First-principles data

Compound	Space group	System	Theory	Remark	Formation energy [eV]
monoclinic Zr₅AlSn₂	C2/c	neutral antisite zirconium on the aluminum sublattice (ZrAl), 32-atom cell, from the pure elements	PBEsol	-	2.33
tetragonal Sc₂MnPt₉	P4/mmm	neutral vacant platinum site (VPt) (site 4 of 4), 24-atom cell, from the pure elements	PET-OMat-S (machine-learned potential)	-	1.58
monoclinic Na₃VBr₆	C2	neutral vacant bromine site (Va_Br) (site 2 of 3), 30-atom cell, from the pure elements	WC	doubtful: it includes the strain energy of another functional's geometry	1.96
monoclinic NbMo₅	C2/m	neutral antisite molybdenum on the niobium sublattice (MoNb), 36-atom cell, Nb-rich	PET-MAD-S 1.6 (machine-learned potential)	-	0.28
tetragonal La₈GeSe₇	I4/mmm	neutral hydrogen interstitial (Hᵢ), 32-atom cell, from the pure elements	HSE06	doubtful: it includes the strain energy of another functional's geometry	-0.06
orthorhombic Sc₂Zn₃Si	Fmmm	neutral vacant silicon site (VSi), 36-atom cell, from the pure elements	HSE06	doubtful: it includes the strain energy of another functional's geometry	2.20
trigonal HgZn₅Te₆	P3m1	neutral antisite zinc on the tellurium sublattice (ZnTe) (site 3 of 6), 36-atom cell, from the pure elements	PBEsol	-	3.34
monoclinic Sc₆AsP₂Sb₃	C2/m	neutral vacant antimony site (VSb) (site 1 of 2), 36-atom cell, from the pure elements	BEEF-vdW	doubtful: it includes the strain energy of another functional's geometry	2.27
cubic SrIn₅	F-43m	neutral vacant strontium site (VSr), 24-atom cell, In-rich	OFR2	doubtful: it includes the strain energy of another functional's geometry	0.97
hexagonal IrB₃	P6₃/mmc	neutral vacant iridium site (VIr), 32-atom cell, Ir-rich	MACE-MPA-0 (machine-learned potential)	-	1.39
monoclinic CdZn₇S₇Se	Pm	neutral vacant sulfur site (VS) (site 4 of 7), 32-atom cell, from the pure elements	r2SCAN+rVV10	-	4.11
MnBiS2Br	C2/m	neutral Bi-on-S antisite (3-fold site), 30-atom cell, from the pure elements	r²SCAN	not the ground state	2.42
monoclinic Ag₅Cu₆Al	Cm	neutral vacant copper site (VCu) (site 5 of 6), 36-atom cell, from the pure elements	PET-OMAD-S (machine-learned potential)	-	0.83
hexagonal MoSi₂C₃	P6₃mc	neutral antisite carbon on the silicon sublattice (CSi) (site 1 of 2), 48-atom cell, from the pure elements	HSE06	doubtful: it includes the strain energy of another functional's geometry	4.18
Ti5MoCu2	I4/mmm	neutral Ti vacancy (next to 4 Cu, 2 Mo and 8 Ti), 32-atom cell, from the pure elements	HSE06	doubtful: it includes the strain energy of another functional's geometry	1.61
Au8CuGe2	C2/m	neutral Cu-on-Ge antisite, 33-atom cell, from the pure elements	PET-MAD-S 1.6 (machine-learned potential)	-	-0.24